Computed values

gallium zinc oxide (amorphous, 2 Ga per 1 Zn), O vacancy holding one H (charge -1; with two electrons trapped on metals) | DFT-r2SCAN (remark: not checked against measurements; a learned potential made the glass; with the core hole its sign may differ; some sites may ionize in a larger cell; some sites include a lasting rearrangement of the glass) | 1σ of ΔE$_{B}$(O 1s, initial state) over 26 sites, each averaged over O within 4 Å of the defect, referenced to those atoms without the defect 0.11 eV